According to HSE06 on r2SCAN geometries, a Ga atom (neighbours O at 1.83, 1.93, 1.93, 2.00 and 2.09 Å; nearest metal In at 3.06 Å; 4.19 Å from the defect) at interstitial H (charge 0; as H on metal; nearest metals Zn at 1.7 Å, Ga at 1.9 Å, In at 2.9 Å, Ga at 3.1 Å and In at 3.1 Å) in amorphous 2:2:1 indium-gallium-zinc oxide (remark: a learned potential made the glass; the structure isn't a minimum in HSE06; this form is never the stable one in HSE06) has a net s spin on the atom (in its PAW sphere) of -0.002 electrons, a net p spin on the atom (in its PAW sphere) of -0.001 electrons and a net d spin on the atom (in its PAW sphere) of 0.001 electrons.

At the DFT-PBEsol level, the B step (close-packed, with a triangular microfacet) on the (111) surface of cobalt disilicide (CoSi2) (fluorite structure, unreconstructed, terrace ending in a whole Si-Co-Si layer, one layer high, from the vicinal (553) surface with terraces 14.1 Å wide, lowest-energy edge termination in PBEsol at midway chemical potentials, whose least coordinated atom is Co with 6 neighbours, stoichiometric, mean over the Co atoms with 7 neighbours within 2.76 Å) shows an outward displacement from the bulk site (normal to the vicinal surface) of 0.02 Å, a mean change in its bond lengths from the bulk of -0.6 % and a centre of its occupied d states (relative to the Fermi level) of -2.16 eV.

At the DLPNO-CCSD(T)/CBS//B3LYP-D4 plus ωB97M-V/SMD solvation level, the conversion of H3PO4 and GeH2(SiH3)2 to P(O)(OH)2(OGeH2SiH3) and SiH4 in an aqueous medium (1 molar in pure water, molecules treated as undissociated, explicit solvent omitted) (remark: checked against only a few measurements) shows a Gibbs energy of reaction at 25 °C of -10.5 kJ/mol.

According to DFT (r2SCAN), Ga-substituted 3C-SiC (F-43m, 0.926% of the C sublattice, dopant concentration 4.5×10²⁰ cm⁻³) (neutral dopants arranged periodically, fixed undoped r2SCAN cell, without spin-orbit interaction) (remark: not checked against measurements; one dopant per cell can't show mixed charge states) has a number of free carriers per dopant in the host's bands of 0.00.

At the rev-vdW-DF2 level, c-[CCCH2CH2CCHCH2CH]* + O* → c-[CCCH2CH2CCCH2CH]* + OH* on Rh(211) (remark: this method missed its lab check) shows an activation barrier from the separately adsorbed reactants of 1.31 eV.

At the r2SCAN-D4//ωB97X-D3(BJ) level, I⁺ fragment ion production via e⁻ + SeHI → SeH + I⁺ + 2e⁻ in the gas phase (remark: not checked against measurements) shows a thermochemical threshold energy at 0 K of 12.13 eV.

At the optB88-vdW//r2SCAN+rVV10 level, the reaction O-H* + Ge2H6 → O-GeH2(GeH3)* + H2 on dried amorphous SiO2 with 1.4 × 10¹⁴ free OH/cm² and strained, exposed surface Si (supercell area of 1.45 nm²) (remark: not checked against measurements; one patch of a glass that a learned potential made; the slab has a lower form) shows a reaction energy (from the separated reactants to the adsorbed products) of -0.77 eV, a reaction energy (from the separated reactants to the separated products) of -0.68 eV and a desorption energy of the gaseous product of 0.09 eV.

According to ωB97M-V//r2SCAN+rVV10, the reaction O-H* + HfCl4 → O-HfCl3* + HCl on a-Ta2O5 with a surface OH coverage of 4.7 per nm² (supercell area of 1.27 nm²) (remark: not checked against measurements; one patch of a glass that a learned potential made; the slab has a lower form) has a reaction energy (from the separated reactants to the adsorbed products) of -1.86 eV.

At the one-shot HSE06 on r2SCAN+rVV10 orbitals and geometries level, a substrate-free ZrO2 film with a thickness of 2 cation layers, cut parallel to the (001) plane of the polar Pca21 crystal (c as polar axis, positive polar surface functionalized with OH⁻ and negative one with H⁺, areal density 1 per 27 Å² each) (remark: not checked against measurements) shows an energy of the crystal that it was cut from relative to the bulk monoclinic (P21/c) phase of 62.4 meV per cation.

According to transition-state theory on rev-vdW-DF2//r2SCAN+rVV10, the reaction Hf(NEtMe)4 → C12H31HfN4* + H* (by C-H scission; Hf(NEtMe)4 = tetrakis(ethylmethylamido)hafnium) at a full inhibitor layer of acetylacetone (enol) (bound by Hacac → C5H7O2* + ½ H2; 2.5 per nm²) on clean Ru(0001) (in-plane cell area 1.57 nm², pressure of the gas 10 Pa) (remark: not checked against measurements; an unconfirmed saddle; the inhibitors move aside, over an unknown barrier; with estimated vibrations) has a log10 of the rate constant of the reaction from the adsorbed state in s⁻¹ (250 °C) of -5.4.

At the r2SCAN+rVV10 with HSE06 band edges level, a H-for-N substitution (H_N) in hexagonal boron nitride shows a zero phonon line (electron capture at charge +2) of 3.94 eV, a relaxation energy (electron capture at charge +2) of 1.72 eV, a mean phonon energy (electron capture at charge +2) of 66 meV, a classical barrier to nonradiative capture (electron capture at charge +2) of 0.72 eV and an emission width at 300 K (electron capture at charge +2) of 0.86 eV.

According to r2SCAN-D4//ωB97X-D3(BJ), the gas-phase dissociation GeCl(NH2)3 → GeCl(NH2)2 + NH2 (remark: not checked against measurements) has a bond dissociation energy at 0 K of 3.41 eV.